tetragonal Ga2BiP [#122] was studied in r2SCAN, where its calculated electronic band gap equals 0.11 eV. orthorhombic BaV2O6 [#21] was studied in DD-r2SCANH with spin-orbit coupling, where its calculated electronic band gap equals 5.62 eV. monoclinic SrFeSbO5 [#15] was studied in HSE06, where its calculated electronic band gap equals 4.00 eV. Within r2SCAN+rVV10, monoclinic Ag2BeSiS4 [#7] is found to have a calculated electronic band gap of 2.85 eV. Within optB86b-vdW, trigonal Pb2Se3 [#164] is found to have a calculated electronic band gap of 0.00 eV. monoclinic Tl8S3Cl2 [#12] was studied in HSE06 with spin-orbit coupling, where its calculated electronic band gap equals 1.04 eV. tetragonal CsMg4Sb2P [#123] was studied in HSE06, where its calculated electronic band gap equals 1.35 eV. monoclinic NaNdFeWO6 [#4] was studied in HSE06 (remark: 4f levels left out), where its calculated electronic band gap equals 1.77 eV.